Calculated properties

CrCu₂Pd (space group P4/mmm, no. 123) by HSE12 -> DOS near EF (about ±0.2 eV) 0.243 states/eV per atom, spin polarization P close to the Fermi level 31.06 %, maximum local spin moment 4.017 μB
Ca₂CdZn₂Te₅ (space group I-4m2, no. 119) by PBEsol -> volume 34.6 Å^3/atom
Zn₂NiSi (space group P6₃/mmc, no. 194) by LDA -> volume 12.6 Å^3/atom
ScGaN₂ (space group R-3m, no. 166), uniaxial strain ε = +0.8% along [11-20] by evGW0@r²SCAN -> calculated smallest valence-to-conduction band gap at the same k-point 4.234 eV
Rb3VO4 (space group P-43m) by LDA+U -> volume 20.9 Å^3/atom
YWO₄ (space group Cmmm, no. 65), ε_biax = -3% in the (001) plane by LAK -> DOS near EF (about ±0.2 eV) 0.407 states/eV per atom
Al₇P₂As₃Sb₂ (space group R3m, no. 160) by r²SCAN+D3(BJ) (remark: doubtful: it includes the strain energy of another functional's geometry) -> formation enthalpy -0.47 eV per atom
Pd₄Au (space group Immm, no. 71), ε_biax = +1.5% in the (010) plane by EAM (force field) -> strain energy Es 2.272 meV atom⁻¹, average in-plane stress (tensile positive) 1.510 GPa